Within DFT-PBEsol, Ta2O5 (tantalum pentoxide) (No. 12) is found to have a calculated energy band gap of 3.15 eV. Experimentally, Ta2O5 (phase not stated) has a band gap of 4.0 eV.

A two-dimensional crystal of FeC2N2Te2 (No. 12) (1-layer-thick film) was studied in DFT-HSE06, where its calculated energy band gap equals 2.33 eV.